DFT results

LAK predicts that Ba2CdWO6 (I4/m) (remark: doubtful: it includes the strain energy of another functional's geometry) has a formation energy of -2.71 eV per atom.